DFT results

## RbNbO3 (space group R-3c, No. 167)
hybrid DFT (HSE06) results
computed energy band gap: 5.43 eV

## In2AlAs3 (space group Cmc2_1, No. 36)
G0W0 with spin-orbit coupling results
computed energy band gap: 1.29 eV

## YPtCrO5 (space group I4/mmm, No. 139)
r²SCAN+U results
computed energy band gap: 0.51 eV

## CaCu3Os4O12 (space group Im-3, No. 204)
r²SCAN+U results
computed energy band gap: 0.00 eV